DFT results

According to optB86b-vdW on r2SCAN geometries, substitutional Pt on the W site in W₂C in No. 162 (remark: not checked against measurements) has a Pt impurity formation energy, referenced to bulk Pt and bulk W of 1.39 eV.
According to optB86b-vdW on r2SCAN geometries, substitutional Na on the Si site in Ni₃Si in No. 221 (chemical-potential range limited by precipitation of the pure elements or by vacancies forming spontaneously, without other compounds as competing phases) (remark: not checked against measurements) has a dissolution energy of Na from bulk Na (Ni-rich) of 2.09 eV and a dissolution energy of Na from bulk Na (Si-rich) of 3.90 eV.
At the optB86b-vdW on r2SCAN geometries level, substitutional Ir on the Nb site in NbN in No. 187 (remark: not checked against measurements) shows an Ir impurity formation energy, referenced to bulk Ir and bulk Nb of 4.59 eV.
According to optB86b-vdW on r2SCAN geometries, substitutional Si on the Rh site in RhAl in No. 221 (remark: not checked against measurements) has a Si impurity formation energy, referenced to bulk Si and bulk Rh of 3.49 eV.
According to PBEsol on r2SCAN geometries, substitutional Zn on the Si site in TiSi in No. 62 (chemical-potential range limited by precipitation of the pure elements or by vacancies forming spontaneously, without other compounds as competing phases) (remark: not checked against measurements) has a dissolution energy of Zn from bulk Zn (Ti-rich) of -0.45 eV and a dissolution energy of Zn from bulk Zn (Si-rich) of 1.26 eV.
According to PBEsol on r2SCAN geometries, substitutional Ir on the Si site in CoSi₂ in No. 225 (chemical-potential range limited by precipitation of the pure elements or by vacancies forming spontaneously, without other compounds as competing phases) (remark: not checked against measurements) has a dissolution energy of Ir from bulk Ir (Co-rich) of 0.14 eV and a dissolution energy of Ir from bulk Ir (Si-rich) of 1.01 eV.
At the DFT-r2SCAN level, one excess Fe atom in methyl-terminated silicate glass (SiCOH) having 2 methyl groups per 3 Si atoms (+2 charge state, Fermi level at the middle of the gap, averaged over supercells using the most stable site in each) (remark: not checked against measurements; the glass is a bond-switching model) shows a solution energy with respect to elemental bulk Fe of 4.18 eV and a dissolution energy with respect to a free Fe atom of -0.45 eV.
At the r2SCAN+rVV10 on rescaled r2SCAN geometries level, the V_Al–N complex in Ni₃Al in No. 221 (5-fold Ni-coordinated N, single Ni-on-Al antisite, vacancy formation counted, reference NH₃ minus H₂ for N, pure Al for the removed atom) (remark: not checked against measurements; run without spin, though r2SCAN would give the crystal moments) shows a solution energy E_sol excluding zero-point energy of 4.14 eV and a zero-point-corrected dissolution energy (zero-point term from r²SCAN) of 3.74 eV.
At the DFT-r2SCAN level, substitutional Pd on the Al site in AuAl₂ in No. 225 (chemical-potential range limited by precipitation of the pure elements or by vacancies forming spontaneously, without other compounds as competing phases) (remark: not checked against measurements) shows a dissolution energy of Pd from bulk Pd (Au-rich) of -0.09 eV and a dissolution energy of Pd from bulk Pd (Al-rich) of 0.63 eV.
At the r2SCAN+rVV10 level, one triplet O2 molecule in amorphous MgAl2O4 (at one cell's lowest site, centred 2.6 Å from the nearest atom of the undisturbed glass, closest contact O to Mg 2.45 Å) (remark: not checked against measurements; a learned potential made the glass; the search can miss sites where the gas takes an electron or reacts) shows a dissolution energy (referenced to the free gas, negative if favorable) of 0.34 eV and a ZPE term in the dissolution energy of 0.04 eV.
At the RPBE on rescaled r2SCAN geometries level, I trapped at a vacancy of Si in RuSi in Pm-3m (I next to 8 Ru and 6 Si, including the vacancy's formation, I taken from I2 gas, removed Si referred to the pure element) (remark: not checked against measurements) shows a solution energy E_sol excluding zero-point energy of 6.13 eV and a zero-point-corrected dissolution energy (zero-point term from r²SCAN) of 6.15 eV.
According to PBEsol on r2SCAN geometries, Fe on B's site in ZrB2 in P6/mmm (remark: not checked against measurements; may not be converged with the cell's size) has a Fe impurity formation energy, referenced to bulk Fe and bulk B of 4.02 eV.
At the PBEsol on r2SCAN geometries level, substitutional Bi on the C site in Ta₂C in No. 164 (remark: not checked against measurements) shows a defect formation energy of dissolved Bi, carbon chemical potential from diamond, Bi from its bulk of 10.74 eV.
According to optB86b-vdW on r2SCAN geometries, Ni at an interstitial site in ZrSi₂ in No. 63 (remark: not checked against measurements) has a Ni defect formation energy (reference: elemental bulk Ni) of -0.94 eV.
According to optB86b-vdW on r2SCAN geometries, substitutional Zn on the N site in TiTaN₂ in No. 141 (atomically ordered alloy) (remark: not checked against measurements) has a Zn impurity formation energy, referenced to bulk Zn and N₂ of 6.69 eV.
According to DD-PBE0 on r2SCAN geometries, Ir interstitial in hydrogenated amorphous silicon (a-Si:H, 10 at.% H) (-1 charge state, Fermi level at the middle of the gap, averaged over supercells using the most stable site in each) (remark: not checked against measurements; a learned potential made the glass; the glass settled further in some cells) has a dissolution energy with respect to a free Ir atom of -8.07 eV.